* the gas-phase ligand exchange Sb(N(CH3)2)3 + Si2H6 → SbH(N(CH3)2)2 + CH3N(CH3)SiH2SiH3: ωB97X-D3(BJ) activation entropy at 298 K and 1 bar relative to the separated reactants on the singlet surface -188.9 J/(mol K), ΔZPE‡ (singlet, relative to separated reactants) 8.1 kJ/mol
* the gas-phase oxidative addition RhCl(CO) + PH3 → RhH(PH2)Cl(CO): ωB97X-D3(BJ) ΔS<sub>act</sub> at 298 K and 1 bar (triplet PES, separated reactants as reference) -125.4 J/(mol K), ZPE(TS) − ZPE(separated reactants) for the triplet channel -0.1 kJ/mol
* the gas-phase protolysis Al(CH3CH(CH3)O)(CH3)2 + PH3 → Al(CH3CH(CH3)O)(CH3)(PH2) + CH4: ωB97X-D3(BJ) activation entropy at 298 K and 1 bar relative to the separated reactants on the singlet surface -174.5 J/(mol K), ΔZPE‡ (singlet, relative to separated reactants) 2.5 kJ/mol
* Si(CH<sub>3</sub>)<sub>2</sub>(N(CH<sub>3</sub>)<sub>2</sub>)(OCH<sub>3</sub>) + CH<sub>3</sub>OH → Si(CH<sub>3</sub>)(N(CH<sub>3</sub>)<sub>2</sub>)(OCH<sub>3</sub>)<sub>2</sub> + CH<sub>4</sub> (gas phase): ωB97X-D3(BJ) activation entropy at 298 K and 1 bar relative to the separated reactants on the singlet surface -196.1 J/(mol K), ΔZPE‡ (singlet, relative to separated reactants) -0.4 kJ/mol
* the gas-phase protolysis BCl3 + PH3 → BCl2PH2 + HCl: ωB97X-D3(BJ) activation entropy at 298 K and 1 bar relative to the separated reactants on the singlet surface -130.4 J/(mol K), ΔZPE‡ (singlet, relative to separated reactants) -2.7 kJ/mol
* gas-phase formation of MoBr<sub>3</sub>Cl and SiBrCl<sub>3</sub> from MoBr<sub>4</sub> and SiCl<sub>4</sub> via ligand exchange: ωB97X-D3(BJ) ΔS<sub>act</sub> at 298 K and 1 bar (triplet PES, separated reactants as reference) -168.6 J/(mol K), ZPE(TS) − ZPE(separated reactants) for the triplet channel 2.0 kJ/mol
* gas-phase protolysis Mo((CH3)3CN)2(N(CH3)2)2 + CH3OH → Mo((CH3)3CN)2(N(CH3)2)(CH3O) + HN(CH3)2: ωB97X-D3(BJ) activation entropy at 298 K and 1 bar relative to the separated reactants on the singlet surface -199.3 J/(mol K), ΔZPE‡ (singlet, relative to separated reactants) -0.5 kJ/mol
* gas-phase protolysis Pt(CH3)(NH2)(cod) + NH3 → Pt(NH2)2(cod) + CH4, cod: 1,5-cyclooctadiene: ωB97X-D3(BJ) activation entropy at 298 K and 1 bar relative to the separated reactants on the singlet surface -158.2 J/(mol K), ΔZPE‡ (singlet, relative to separated reactants) -6.6 kJ/mol
* gas-phase formation of SiH(OCH<sub>3</sub>)<sub>3</sub> and HCl from SiHCl(OCH<sub>3</sub>)<sub>2</sub> and CH<sub>3</sub>OH by protonolysis: ωB97X-D3(BJ) activation entropy at 298 K and 1 bar relative to the separated reactants on the singlet surface -183.5 J/(mol K), ΔZPE‡ (singlet, relative to separated reactants) 6.0 kJ/mol
* the gas-phase oxidative addition RhH(PF3)3 + HCl → RhH2Cl(PF3)3: ωB97X-D3(BJ) activation entropy at 298 K and 1 bar relative to the separated reactants on the singlet surface -145.5 J/(mol K), ΔZPE‡ (singlet, relative to separated reactants) 0.6 kJ/mol
* the gas-phase ligand exchange SiH(OCH3)3 + BH3 → SiH2(OCH3)2 + BH2OCH3: ωB97X-D3(BJ) activation entropy at 298 K and 1 bar relative to the separated reactants on the singlet surface -180.5 J/(mol K), ΔZPE‡ (singlet, relative to separated reactants) 18.4 kJ/mol
* gas-phase ligand exchange Ni(dmap)2 + SiH(CH3)3 → NiH(dmap) + Si(CH3)3(OCH(CH2N(CH3)2)(CH3)), dmap: 1-dimethylamino-2-propoxide: ωB97X-D3(BJ) ΔS<sub>act</sub> at 298 K and 1 bar (triplet PES, separated reactants as reference) -173.1 J/(mol K), ZPE(TS) − ZPE(separated reactants) for the triplet channel 2.6 kJ/mol
* the gas-phase protolysis SiBr2Cl2 + HCl → SiBrCl3 + HBr: ωB97X-D3(BJ) activation entropy at 298 K and 1 bar relative to the separated reactants on the singlet surface -139.8 J/(mol K), ΔZPE‡ (singlet, relative to separated reactants) -1.2 kJ/mol
* the gas-phase silylation WO2Cl2 + Si2Cl6 → WO2(SiCl3)Cl + SiCl4: ωB97X-D3(BJ) activation entropy at 298 K and 1 bar relative to the separated reactants on the singlet surface -199.1 J/(mol K), ΔZPE‡ (singlet, relative to separated reactants) 2.4 kJ/mol
* gas-phase formation of WH<sub>3</sub>Br<sub>2</sub> and AlH<sub>2</sub>Br from WH<sub>2</sub>Br<sub>3</sub> and AlH<sub>3</sub> via ligand exchange: ωB97X-D3(BJ) S(TS) − S(separated reactants) at 298 K and 1 bar on the doublet spin surface -172.7 J/(mol K), vibrational zero-point component of Δ‡H on the doublet PES referenced to the separated reactants 16.2 kJ/mol
* gas-phase formation of SiH<sub>2</sub>ClN(CH<sub>3</sub>)<sub>2</sub> and SnHCl<sub>3</sub> from SiH<sub>3</sub>N(CH<sub>3</sub>)<sub>2</sub> and SnCl<sub>4</sub> via ligand exchange: ωB97X-D3(BJ) activation entropy at 298 K and 1 bar relative to the separated reactants on the singlet surface -168.5 J/(mol K), ΔZPE‡ (singlet, relative to separated reactants) 5.5 kJ/mol